HgPtBa2 (100) surface (No. 225); r2SCAN; E_surf 0.46 J/m²